Relaxed structures from a DFT study of the reaction Me* → CH2* + H* (ligand's decomposition on a metal; following CH4 → Me* + H) on bare W(110)

They can include metastable forms and reference structures, such as a clean host or a free molecule. Learned potentials proposed many of the starting structures, and made any amorphous part.

A slab (CH3W64), relaxed in r2SCAN+rVV10 with the first 32 atoms held:
68
Lattice="10.9511 0 0 -3.6504 10.3248 0 0 0 22.5" pbc="T T F"
W 0.913 1.291 6
W 3.65 1.291 6
W 6.388 1.291 6
W 9.126 1.291 6
W 0 3.872 6
W 2.738 3.872 6
W 5.475 3.872 6
W 8.213 3.872 6
W -0.913 6.453 6
W 1.825 6.453 6
W 4.563 6.453 6
W 7.301 6.453 6
W -1.825 9.034 6
W 0.913 9.034 6
W 3.65 9.034 6
W 6.388 9.034 6
W 0 0 8.235
W 2.738 0 8.235
W 5.476 0 8.235
W 8.213 0 8.235
W -0.913 2.581 8.235
W 1.825 2.581 8.235
W 4.563 2.581 8.235
W 7.301 2.581 8.235
W -1.825 5.162 8.235
W 0.913 5.162 8.235
W 3.65 5.162 8.235
W 6.388 5.162 8.235
W -2.738 7.744 8.235
W 0 7.744 8.235
W 2.738 7.744 8.235
W 5.475 7.744 8.235
W 0.914 1.293 10.474
W 3.656 1.287 10.484
W 6.387 1.291 10.485
W 9.126 1.294 10.481
W 0.001 3.872 10.478
W 2.737 3.872 10.475
W 5.481 3.868 10.484
W 8.222 3.874 10.471
W -0.913 6.453 10.481
W 1.825 6.452 10.478
W 4.561 6.451 10.475
W 7.301 6.452 10.48
W -1.824 9.035 10.481
W 0.914 9.025 10.471
W 3.647 9.033 10.481
W 6.39 9.033 10.475
W 2.73 0.005 12.634
W 1.828 2.577 12.639
W 10.024 2.568 12.643
W 9.12 5.148 12.638
W 0.914 5.161 12.635
W 3.655 5.161 12.639
W 6.38 5.168 12.634
W -2.729 7.737 12.642
W 5.48 7.738 12.643
W 0.011 7.754 12.637
W 2.745 7.762 12.643
W -3.644 10.323 12.643
W 4.611 10.291 12.634
W 5.498 0.003 12.676
W 4.539 2.599 12.66
W 7.305 2.559 12.676
C 5.771 1.727 14.359
H 5.72 0.684 14.773
H 6.737 2.122 14.775
H 4.978 2.287 14.903

A slab (CH3W64), relaxed in r2SCAN+rVV10 with the first 32 atoms held:
68
Lattice="10.9511 0 0 -3.6504 10.3248 0 0 0 22.5" pbc="T T F"
W 0.913 1.291 6
W 3.65 1.291 6
W 6.388 1.291 6
W 9.126 1.291 6
W 0 3.872 6
W 2.738 3.872 6
W 5.475 3.872 6
W 8.213 3.872 6
W -0.913 6.453 6
W 1.825 6.453 6
W 4.563 6.453 6
W 7.301 6.453 6
W -1.825 9.034 6
W 0.913 9.034 6
W 3.65 9.034 6
W 6.388 9.034 6
W 0 0 8.235
W 2.738 0 8.235
W 5.476 0 8.235
W 8.213 0 8.235
W -0.913 2.581 8.235
W 1.825 2.581 8.235
W 4.563 2.581 8.235
W 7.301 2.581 8.235
W -1.825 5.162 8.235
W 0.913 5.162 8.235
W 3.65 5.162 8.235
W 6.388 5.162 8.235
W -2.738 7.744 8.235
W 0 7.744 8.235
W 2.738 7.744 8.235
W 5.475 7.744 8.235
W 0.904 1.289 10.472
W 3.645 1.294 10.484
W 6.388 1.29 10.474
W 9.125 1.29 10.478
W 0 3.868 10.481
W 2.738 3.871 10.485
W 5.47 3.876 10.484
W 8.212 3.869 10.474
W -0.915 6.454 10.475
W 1.829 6.455 10.481
W 4.562 6.462 10.472
W 7.3 6.452 10.481
W -1.825 9.035 10.481
W 0.914 9.036 10.474
W 3.65 9.035 10.478
W 6.388 9.034 10.481
W 0.006 0.014 12.638
W 5.471 0.001 12.639
W 8.211 0.002 12.635
W -0.898 2.594 12.643
W 7.298 2.585 12.639
W 0.864 5.197 12.634
W 6.396 5.157 12.634
W 9.119 5.165 12.643
W -0.004 7.749 12.643
W 2.73 7.726 12.643
W 5.464 7.734 12.637
W 8.205 7.749 12.642
W -0.905 10.319 12.634
W 1.821 2.603 12.677
W 4.587 2.564 12.66
W 3.628 5.159 12.676
C 3.355 3.435 14.359
H 2.389 3.04 14.773
H 3.407 4.479 14.772
H 4.146 2.876 14.908

A slab (CH3W64), relaxed in r2SCAN+rVV10 with the first 32 atoms held:
68
Lattice="10.9511 0 0 -3.6504 10.3248 0 0 0 22.5" pbc="T T F"
W 0.913 1.291 6
W 3.65 1.291 6
W 6.388 1.291 6
W 9.126 1.291 6
W 0 3.872 6
W 2.738 3.872 6
W 5.476 3.872 6
W 8.213 3.872 6
W -0.913 6.453 6
W 1.825 6.453 6
W 4.563 6.453 6
W 7.301 6.453 6
W -1.825 9.034 6
W 0.913 9.034 6
W 3.65 9.034 6
W 6.388 9.034 6
W 0 0 8.235
W 2.738 0 8.235
W 5.476 0 8.235
W 8.213 0 8.235
W -0.913 2.581 8.235
W 1.825 2.581 8.235
W 4.563 2.581 8.235
W 7.301 2.581 8.235
W -1.825 5.162 8.235
W 0.913 5.162 8.235
W 3.65 5.162 8.235
W 6.388 5.162 8.235
W -2.738 7.744 8.235
W 0 7.744 8.235
W 2.738 7.744 8.235
W 5.476 7.744 8.235
W 0.913 1.291 10.481
W 3.652 1.282 10.472
W 6.384 1.289 10.481
W 9.128 1.289 10.475
W 0.002 3.874 10.474
W 2.743 3.868 10.484
W 5.475 3.872 10.485
W 8.213 3.876 10.481
W 4.568 6.449 10.484
W -0.912 6.453 10.478
W 1.825 6.453 10.475
W 7.31 6.455 10.471
W -1.825 9.034 10.482
W 0.913 9.033 10.478
W 3.649 9.032 10.475
W 6.388 9.033 10.481
W 2.749 0.01 12.638
W 5.483 0.018 12.643
W 7.349 2.548 12.634
W -0.905 2.579 12.643
W 1.818 2.586 12.635
W 9.111 5.149 12.643
W 0.916 5.159 12.639
W 0.002 7.742 12.636
W 2.742 7.742 12.639
W 5.467 7.75 12.635
W 8.207 7.729 12.638
W -3.642 10.318 12.642
W 4.567 10.32 12.643
W 4.586 2.585 12.677
W 6.393 5.14 12.677
W 3.628 5.179 12.661
C 4.859 4.309 14.361
H 4.811 3.263 14.769
H 5.829 4.703 14.769
H 4.073 4.864 14.919

A slab (CH3W64), relaxed in r2SCAN+rVV10 with the first 32 atoms held:
68
Lattice="10.9511 0 0 -3.6504 10.3248 0 0 0 22.5" pbc="T T F"
W 0.913 1.291 6
W 3.65 1.291 6
W 6.388 1.291 6
W 9.126 1.291 6
W 0 3.872 6
W 2.738 3.872 6
W 5.476 3.872 6
W 8.213 3.872 6
W -0.913 6.453 6
W 1.825 6.453 6
W 4.563 6.453 6
W 7.301 6.453 6
W -1.825 9.034 6
W 0.913 9.034 6
W 3.65 9.034 6
W 6.388 9.034 6
W 0 0 8.235
W 2.738 0 8.235
W 5.476 0 8.235
W 8.213 0 8.235
W -0.913 2.581 8.235
W 1.825 2.581 8.235
W 4.563 2.581 8.235
W 7.301 2.581 8.235
W -1.825 5.162 8.235
W 0.913 5.162 8.235
W 3.65 5.162 8.235
W 6.388 5.162 8.235
W -2.738 7.744 8.235
W 0 7.744 8.235
W 2.738 7.744 8.235
W 5.476 7.744 8.235
W 0.908 1.29 10.481
W 3.645 1.274 10.455
W 6.382 1.292 10.487
W 9.118 1.297 10.482
W 0.001 3.873 10.475
W 2.746 3.865 10.481
W 5.475 3.875 10.482
W 8.208 3.876 10.489
W 1.836 6.45 10.483
W -0.906 6.454 10.478
W 4.576 6.453 10.49
W 7.315 6.466 10.459
W -1.822 9.035 10.48
W 0.916 9.029 10.479
W 3.649 9.033 10.479
W 6.391 9.037 10.48
W 2.743 0 12.628
W 5.481 0.001 12.64
W 8.198 0.01 12.636
W -0.916 2.59 12.64
W 1.827 2.59 12.623
W -1.81 5.161 12.646
W 0.928 5.157 12.637
W 0.008 7.739 12.642
W 8.211 7.724 12.634
W 7.302 10.311 12.637
W 4.554 2.576 12.667
W 7.342 2.567 12.678
W 3.659 5.129 12.713
W 6.448 5.173 12.672
W 2.737 7.738 12.655
W 5.49 7.741 12.653
H 4.01 6.846 13.764
C 5.179 4.134 14.11
H 5.19 3.028 14.485
H 5.216 4.625 15.089

A slab (CH3W64), relaxed in r2SCAN+rVV10 with the first 32 atoms held:
68
Lattice="10.9511 0 0 -3.6504 10.3248 0 0 0 22.5" pbc="T T F"
W 0.913 1.291 6
W 3.65 1.291 6
W 6.388 1.291 6
W 9.126 1.291 6
W 0 3.872 6
W 2.738 3.872 6
W 5.476 3.872 6
W 8.213 3.872 6
W -0.913 6.453 6
W 1.825 6.453 6
W 4.563 6.453 6
W 7.301 6.453 6
W -1.825 9.034 6
W 0.913 9.034 6
W 3.65 9.034 6
W 6.388 9.034 6
W 0 0 8.235
W 2.738 0 8.235
W 5.476 0 8.235
W 8.213 0 8.235
W -0.913 2.581 8.235
W 1.825 2.581 8.235
W 4.563 2.581 8.235
W 7.301 2.581 8.235
W -1.825 5.162 8.235
W 0.913 5.162 8.235
W 3.65 5.162 8.235
W 6.388 5.162 8.235
W -2.738 7.744 8.235
W 0 7.744 8.235
W 2.738 7.744 8.235
W 5.476 7.744 8.235
W 0.906 1.291 10.479
W 3.641 1.275 10.452
W 6.381 1.294 10.487
W 9.113 1.299 10.482
W -0.001 3.873 10.476
W 2.745 3.87 10.484
W 5.475 3.876 10.478
W 8.206 3.877 10.491
W 1.834 6.449 10.481
W -0.906 6.454 10.479
W 4.576 6.452 10.487
W 7.315 6.467 10.455
W -1.824 9.034 10.477
W 0.916 9.029 10.481
W 3.65 9.033 10.482
W 6.389 9.039 10.481
W 2.734 0.002 12.631
W 5.45 0.021 12.634
W 1.814 2.588 12.627
W 10.021 2.587 12.636
W -1.812 5.167 12.642
W 0.939 5.162 12.637
W 0.011 7.75 12.643
W 5.491 7.734 12.643
W 8.212 7.732 12.633
W -3.643 10.315 12.638
W 8.192 0.024 12.659
W 4.533 2.568 12.659
W 7.321 2.574 12.684
W 3.666 5.138 12.695
W 6.428 5.193 12.67
W 2.742 7.728 12.664
H 4.191 8.652 13.722
C 5.23 4.083 14.093
H 5.224 2.984 14.478
H 5.26 4.588 15.065

A slab (CH3W64), relaxed in r2SCAN+rVV10 with the first 32 atoms held:
68
Lattice="10.9511 0 0 -3.6504 10.3248 0 0 0 22.5" pbc="T T F"
W 0.913 1.291 6
W 3.65 1.291 6
W 6.388 1.291 6
W 9.126 1.291 6
W 0 3.872 6
W 2.738 3.872 6
W 5.476 3.872 6
W 8.213 3.872 6
W -0.913 6.453 6
W 1.825 6.453 6
W 4.563 6.453 6
W 7.301 6.453 6
W -1.825 9.034 6
W 0.913 9.034 6
W 3.65 9.034 6
W 6.388 9.034 6
W 0 0 8.235
W 2.738 0 8.235
W 5.476 0 8.235
W 8.213 0 8.235
W -0.913 2.581 8.235
W 1.825 2.581 8.235
W 4.563 2.581 8.235
W 7.301 2.581 8.235
W -1.825 5.162 8.235
W 0.913 5.162 8.235
W 3.65 5.162 8.235
W 6.388 5.162 8.235
W -2.738 7.744 8.235
W 0 7.744 8.235
W 2.738 7.744 8.235
W 5.476 7.744 8.235
W 0.914 1.291 10.48
W 3.654 1.279 10.464
W 6.382 1.291 10.487
W 9.127 1.29 10.473
W 0 3.874 10.474
W 2.738 3.863 10.481
W 5.47 3.875 10.494
W 8.211 3.875 10.485
W -0.908 6.451 10.478
W 1.828 6.451 10.474
W 4.572 6.453 10.483
W 7.318 6.454 10.464
W -1.823 9.035 10.481
W 0.917 9.028 10.474
W 3.648 9.031 10.474
W 6.391 9.033 10.48
W 2.743 0.013 12.63
W 1.812 2.582 12.629
W 10.037 2.575 12.642
W 0.917 5.164 12.643
W 9.12 5.153 12.641
W -2.733 7.727 12.634
W 0.011 7.753 12.633
W 2.749 7.75 12.645
W 5.479 7.755 12.632
W -3.636 10.316 12.646
W 4.586 10.311 12.636
W 7.366 2.547 12.652
W 4.544 2.579 12.696
W 3.605 5.194 12.676
W 6.395 5.179 12.683
W 1.837 10.322 12.663
H 5.843 1.644 13.741
C 4.969 4.249 14.098
H 4.084 4.879 14.539
H 5.441 3.962 15.039

A slab (CH3W64), relaxed in r2SCAN+rVV10 with the first 32 atoms held:
68
Lattice="10.9511 0 0 -3.6504 10.3248 0 0 0 22.5" pbc="T T F"
W 0.913 1.291 6
W 3.65 1.291 6
W 6.388 1.291 6
W 9.126 1.291 6
W 0 3.872 6
W 2.738 3.872 6
W 5.476 3.872 6
W 8.213 3.872 6
W -0.913 6.453 6
W 1.825 6.453 6
W 4.563 6.453 6
W 7.301 6.453 6
W -1.825 9.034 6
W 0.913 9.034 6
W 3.65 9.034 6
W 6.388 9.034 6
W 0 0 8.235
W 2.738 0 8.235
W 5.476 0 8.235
W 8.213 0 8.235
W -0.913 2.581 8.235
W 1.825 2.581 8.235
W 4.563 2.581 8.235
W 7.301 2.581 8.235
W -1.825 5.162 8.235
W 0.913 5.162 8.235
W 3.65 5.162 8.235
W 6.388 5.162 8.235
W -2.738 7.744 8.235
W 0 7.744 8.235
W 2.738 7.744 8.235
W 5.476 7.744 8.235
W 0.911 1.287 10.478
W 3.643 1.272 10.459
W 6.383 1.294 10.489
W 9.118 1.296 10.481
W 0.001 3.873 10.479
W 2.742 3.86 10.49
W 5.473 3.871 10.481
W 8.21 3.878 10.487
W 1.831 6.444 10.482
W 4.572 6.448 10.48
W -0.907 6.451 10.479
W 7.314 6.463 10.455
W -1.825 9.031 10.479
W 0.914 9.028 10.478
W 3.65 9.033 10.474
W 6.387 9.039 10.48
W 0.015 0.004 12.637
W 2.755 0.009 12.634
W 10.024 2.592 12.635
W 9.125 5.157 12.639
W -2.737 7.74 12.627
W 0.007 7.737 12.642
W 2.747 7.731 12.637
W 5.468 7.738 12.622
W 1.832 10.311 12.646
W 4.554 10.324 12.64
W 4.575 2.523 12.671
W 7.328 2.545 12.676
W 1.833 2.568 12.653
W 0.916 5.165 12.654
W 3.683 5.167 12.713
W 6.389 5.172 12.667
H 2.18 4.259 13.764
C 5.122 4.072 14.11
H 6.16 4.441 14.495
H 4.668 3.859 15.084
